DFT results

* a 5-layer stack of H-MoTe2 in AbA CaC AbA CaC AbA stacking, sites lettered from the bottom, anions in capitals: LDA (remark: not checked against measurements) change in average atomic-site electrostatic potential from layer 1 to layer 2 (numbered from the bottom up) 75.5 mV, change in average atomic-site electrostatic potential from layer 2 to layer 3 (numbered from the bottom up) -59.0 mV, change in average atomic-site electrostatic potential from layer 3 to layer 4 (numbered from the bottom up) 59.0 mV, change in average atomic-site electrostatic potential from layer 4 to layer 5 (numbered from the bottom up) -75.5 mV
* amorphous In-Ga-Zn-O (In:Ga:Zn = 1:3:6), O atom (bonded to 2 Ga and 1 Zn; 2.77 Å from the defect) at interstitial H (charge +1; as a hydroxyl; nearest metals Ga at 2.3 Å, Zn at 2.5 Å, In at 2.6 Å, In at 2.9 Å and Ga at 2.9 Å): r2SCAN (remark: not checked against measurements; a learned potential made the glass; without the cell's charged background, about 0.2 eV higher per unit of positive charge; with the core hole its sign may differ) initial-state ΔBE(O 1s) vs. the O mean in the defect-free film -0.35 eV, change in the atom's initial-state O 1s binding energy on introducing the defect 0.11 eV
* α-cristobalite SiO₂(101) slab with 4.9 single Si–OH groups per square nanometer of surface, reaction O-H* + SiH2(NHtBu)2 → O-SiH(NHtBu)2* + H2 (first ligand exchange), 1.63 nm² cell: r2SCAN+rVV10 post-reaction HOMO level of the slab relative to E_vac (any gaseous by-product removed) -5.87 eV, slab LUMO energy relative to vacuum after the reaction step (any gaseous product removed) -1.15 eV, shift in the cell's dipole toward the vacuum after the step and purge of any gaseous product, referenced to the pre-step surface 0.40 e Å
* trigonal Pt₂Al₃ intermetallic (space group #164), random substitution of platinum by aluminum, 6.0 per 100 lattice sites, or 15% of the Pt sites: PBEsol calculated density 8.66 g/cc, ΔV/V0 vs. the defect-free crystal with equal site count (uncertainty ≥ 0.5 percentage points) 1.7 %
* H-covered Si(110) surface, apart from the reacting sites, reaction C2H2(g) → C2H2* (addition to dangling bonds; one C atom bonds to each site) at two top atoms that surface each other across a trough (bare Ge and bare Ge), 1.25 nm² cell: HSE06-D3(BJ)//r2SCAN+rVV10 (remark: not checked against measurements) adsorption energy of the reactant before it reacts (negative values mean binding) -0.21 eV, reaction energy ΔE, separated reactants → product -2.36 eV
* oxygen vacancy near the a-Al₂O₃/a-InGaZnO₄ interface, 4.3 Å into the amorphous Al2O3 from interface 1, at a site bonded to 4 Al: HSE06 (remark: one site in one model) net spin moment of the cell at charge +1 1 Bohr magnetons, d_min(Al–Al) across the vacancy, q = +1 2.91 angstrom, Hirshfeld spin population of the most spin-polarized atom, Al, charge state +1 0.22 Bohr magnetons
* SiClN(CH₃)₂* → N(CH₃)₂* + SiCl* reaction on nickel-terminated δ-Ni₂Si(100) (axes b < a < c): optB88-vdW//rev-vdW-DF2 (remark: not checked against measurements) reaction energy with each species adsorbed separately 0.36 eV
* beta-Si₃N₄, osmium replacing silicon, net spin 1 μB at charge -5 and 0 μB at charge -6: DD-r2SCAN (remark: an unsure charge correction; such values missed their lab check) spectral width of the emission at T = 0 K (h⁺ capture, initial q = -6) 0.53 eV
* Re segregant at the Ta-terminated Mo(110)/WC-type TaN(0001) coincidence interface, one solute atom per 1.05 nm², matched at 15:14 surface cells, rotated by 0.4°, TaN strained by 1.4% and -0.7%: RPBE (remark: the same calculation in r2SCAN missed its lab check; an idealized interface, with no sites tried inside the TaN) solute-induced change in the work of separation per solute atom in the Rice-Wang model, solute on the TaN side after fracture (negative = embrittling) 0.89 eV
* dissociation of adsorbed TaH(CH₃)₃Cl into Ta(CH₃)₃Cl* and H* on Al-terminated Al₃Ta(110): optB88-vdW//rev-vdW-DF2 (remark: the same calculation in rev-vdW-DF2 missed its lab check) reaction barrier measured from the adsorbed reactant 0.58 eV
* SiH₃CH₂CHCH₂* → SiH₂CH₂CHCH₂* + H* on Ni/Si-terminated NiSi(111): rev-vdW-DF2 Si–H distance in the transition state, breaking bond 1.64 angstrom, ν_imag of the transition state (magnitude, slab frozen) 61 cm-1, net charge on the adsorbate at the saddle point (Bader partitioning) -1.14 e, zero-point energy contribution to the forward activation barrier -0.01 eV
* gaseous Al(CH2tBu)Cl2, name: dichloro(neopentyl)aluminium: r2SCAN-D4//ωB97X-D3(BJ) adiabatic ionization potential 8.86 eV
* A-type La₂O₃, missing lanthanum atom, charge -3, atom: O with 3 La at 2.29 to 2.32 Å, 2.5 Å from the defect: HSE06 ΔSCF on r2SCAN geometries (remark: such values missed their lab check) O 1s core-level shift relative to the same site in the perfect crystal -0.76 eV, O 1s binding energy minus its site-averaged value in the defect-free lattice -0.63 eV
* adsorbate-free Si(001)-2×1 with SB steps in the rebonded configuration, reaction H2O(g) → OH* + H* (dissociative adsorption) at the two atoms of the upper terrace's last dimer (bare Si and bare Si), 4.73 nm² cell: r2SCAN+rVV10 (remark: the steps were kept buckled, though a level form with spins is lower in some methods) TS distance between the O and Si atoms that become bonded 1.83 angstrom, TS distance between the H and Si atoms that become bonded 1.91 angstrom, TS bond length of the O–H bond that is cleaved 1.22 angstrom, lower-bound estimate of the transition structure's imaginary frequency 1243 cm-1
* amorphous In-Ga-O with In:Ga = 1:2, O atom (bonded to 2 In and 1 Ga at 1.81 to 2.20 Å), defect-free, quenched sample 1: LAK on r2SCAN geometries (remark: such values missed their lab check; a learned potential made the glass) ¹⁷O C_Q 6.04 MHz
* gaseous MnI(CO)2, name: dicarbonyliodomanganese: PBE0-D3(BJ)//ωB97X-D3(BJ) (remark: not checked against measurements; probably a little low, as the bonds to iodine come out too short) EA_v 1.44 eV, E(neutral) − E(anion) at the anion's equilibrium geometry 2.34 eV
* CuAu-ordered AlGaAs₂, iridium replacing aluminum, an ordered alloy, with the pure elements as reservoirs: HSE06 (remark: a lower state may be missing; a hybrid suits this metal reservoir poorly; not checked against measurements) E_form (EF at midgap) 2.79 eV, favored charge state for the Fermi level at the gap center 0.00 e, defect formation energy at the valence band maximum (q = +1) 2.13 eV, defect formation energy at the valence band maximum (q = 0) 2.79 eV
* interstitial H near the interface of SiO₂ on the polar faces of GaN, 2.2 Å into the GaN from interface 2, the N face, (000-1), of GaN against SiO2, bonded to 1 N at charge +1, bonded to 3 Ga at charge -1: HSE06 (remark: one site in one model; shallow levels aren't counted) charge state with minimum formation energy at the GaN VBM 1 e, charge state with the lowest formation energy for EF at the CBM of GaN -1 e
* hydrogenated amorphous silicon carbide (SiC:H) with 42% H (modelled as Si40C44H60), reaction Si-CH3 + HCl → Si-Cl + CH4 of one molecule with one Si-CH3 bond, at one 1.87 Å bond picked for a low transition state, with the attacked Si bonded to 1 H and 3 C, and the leaving C to 3 H and 1 Si at angles of 107°, 112° and 114° to the bond, with the molecule beside it, before it reacts: r2SCAN+rVV10 (remark: the glass is a bond-switching model) Bader charge on Si at the site of attack 2.71 e, AIM charge on the departing carbon atom -0.71 e, Bader charge q of the Cl from the incoming molecule -0.31 e, partial charge (Bader) on the transferred H 0.31 e
* hexagonal TaN (tantalum nitride) (space group #187), WC-type structure, in tension along [10-11], other stresses relaxed: r2SCAN true tensile stress σ at ε = 1% 5.71 GPa, true tensile stress σ at ε = 2.5% 13.7 GPa, true tensile stress σ at ε = 5% 25.1 GPa, true tensile stress σ at ε = 7.5% 33.2 GPa, true tensile stress σ at ε = 10% 38.0 GPa, true tensile stress σ at ε = 11.7% 38.8 GPa
* BH₃/Rh(111) adsorption system: optB88-vdW//rev-vdW-DF2 (remark: the same calculation in rev-vdW-DF2 missed its lab check) chemisorption or physisorption energy (negative if bound) -2.44 eV
* anatase TiO₂:Sc,Mo (2 Sc and 1 Mo at Ti sites, 8-formula-unit cell), lowest arrangement found, stress-free, space group Cm, the ideal anatase cell's axes a ≤ b: LDA (remark: not checked against measurements) cell parameter a 3.781 angstrom, unit cell parameter b 3.789 angstrom, lattice constant c 9.730 angstrom, formula unit volume Vfu 34.85 Å3, largest absolute difference between a cell angle and 90° 0.2 degrees
* the gas-phase ion-pair formation e⁻ + Ru(dmbd) → Ru⁻ + dmbd⁺ + e⁻, dmbd: 2,3-dimethylbutadiene: CCSD(T)//ωB97X-D3(BJ) (remark: not checked against measurements; some of this molecule's thresholds have a large triples correction; an atom's spin-orbit lowering may be too small) reaction threshold energy from thermochemistry at 0 K 10.19 eV
* H₂O/Ru(10-11) adsorption system: optB88-vdW//rev-vdW-DF2 (remark: the same calculation in rev-vdW-DF2 missed its lab check on binding energies) adsorption Gibbs free energy ΔG_ads(T, p) at T = 200 °C and p = 10 Pa, harmonic approximation 0.40 eV, adsorption Gibbs free energy ΔG_ads(T, p) at T = 300 °C and p = 10 Pa, harmonic approximation 0.60 eV, adsorption Gibbs free energy ΔG_ads(T, p) at T = 400 °C and p = 10 Pa, harmonic approximation 0.81 eV
* the gas-phase silylation InCl3 + SiH4 → In(SiH3)Cl2 + HCl: ωB97M-V//ωB97X-D3(BJ) (remark: not checked against measurements) activation enthalpy at 298 K relative to the separated reactants on the singlet surface 142.7 kJ mol⁻¹
* amorphous form of Ga₂O₃, O atom (bonded to 3 Ga; 2.91 Å from the defect) at an O vacancy (charge +2; the missing O was bonded to 3 Ga; nearest metals Ga at 1.8 Å, Ga at 2.2 Å, Ga at 2.4 Å, Ga at 2.4 Å and Ga at 3.2 Å): LAK on r2SCAN geometries (remark: such values missed their lab check; a learned potential made the glass; includes a lasting rearrangement of the glass) ¹⁷O C_Q 5.18 MHz
* O(2×1)/Mo(110) with threefold-hollow adsorption at θ_O = 0.5, surface Mo atom (bonded to O and 10 Mo, and to S of the adsorbate; 1.1 Å below the adsorbate-free surface's top heavy atom) beside reacted BuSH (split into C4H9S (on Mo) and H (on Mo)), coverage 0.89 per nm²: r2SCAN on r2SCAN+rVV10 geometries (remark: other products may be lower) ground-state Bader charge of Mo 0.55 e, q_Bader(Mo) with the core hole (hole charge included) 0.09 e
* interstitial H in amorphous In-Ga-Zn-O with an In:Ga:Zn atomic ratio of 1:1:2, 162-atom sample no. 7: HSE06 (relaxed in HSE06) (remark: a learned potential made the glass; the activation energy is too high, to judge by measurements; corrected for the glass's own relaxation) percolation barrier for migration, referenced to the deepest site, charge +1 1.30 eV
* reaction IrCl* → Ir* + Cl* on Ir(111) precovered with 7.8 CO per nm², 1.03 nm² cell: harmonic transition-state theory on RPBE//rev-vdW-DF2 (remark: the layer rearranges into a higher form than its reference, and a lower one may exist) log10(kf/s⁻¹) at 200 °C -7.7, log10(kf/s⁻¹) at 300 °C -4.2, log10(kf/s⁻¹) at 400 °C -1.8, log10 of the backward rate constant in site⁻¹ s⁻¹ at 300 °C and unit coverages 6.4
* gaseous (CH2SiCl2)2, name: 1,1,3,3-tetrachloro-1,3-disilacyclobutane: ωB97X-D3(BJ) E_ZPE 1.699 eV
* N + Mg system (two neutral atoms in free space), lowest electronic state found, relative to the separate atoms: scalar-relativistic r2SCAN (remark: not checked against measurements) interatomic potential energy U(r) at r = 0.3 Å 917.2 eV, interatomic potential energy U(r) at r = 0.35 Å 640.4 eV, interatomic potential energy U(r) at r = 0.4 Å 454.5 eV, interatomic potential energy U(r) at r = 0.45 Å 327.8 eV, interatomic potential energy U(r) at r = 0.5 Å 240.2 eV, interatomic potential energy U(r) at r = 0.6 Å 135.5 eV
* gas-phase reaction MgH2 → MgH + H: PBE0-D3(BJ) d_reactant(Mg-H), leaving ligand 1.705 angstrom, sum of Wiberg-Mayer bond orders to the leaving ligand 0.50, relaxed force constant of the bond that breaks 149 N/m, q_Bader(LG), reactant (LG = leaving group) -0.77 e, electronic bond dissociation energy without fragment relaxation 286 kJ mol⁻¹